Within DD-r2SCANH with spin-orbit coupling, ZnBeTe2 [P-4m2] is found to have a computed bandgap energy of 2.5 eV.